DFT results

forsterite (Mg2SiO4) in Pnma, gap: G0W0
functional: the Bethe-Salpeter equation (on r²SCAN's bands, from G0W0's gap)
calculated optical gap (first bright exciton, based on the G₀W₀ band gap): 8.14 eV

orthorhombic lithium vanadium oxide Li3VO4 in Pmn21, gap: G0W0
functional: the Bethe-Salpeter equation (on r²SCAN's bands, from G0W0's gap)
calculated optical gap (first bright exciton, based on the G₀W₀ band gap): 4.54 eV

tetragonal LiBF4 in I41/amd, gap: G0W0
functional: the Bethe-Salpeter equation (on r²SCAN's bands, from G0W0's gap)
calculated optical gap (first bright exciton, based on the G₀W₀ band gap): 13.20 eV